Simulation summary

We ran DFT-r2SCAN on Ta5Ge in P2/m and found that its calculated band gap is 0.00 eV.
We ran optB86b-vdW on V3AlC2 in P63/mmc and found that its average volume per atom is 10.9 Å³/atom.
We ran MACE-MPA-0 (machine-learned potential) on Fe4Co5 in I4/mmm and found that its average volume per atom is 11.5 Å³/atom.
When Mg3ZnCd2Cl6 in C2/m is calculated with DFT-HSE06 (remark: doubtful), the calculated band gap is 0.47 eV.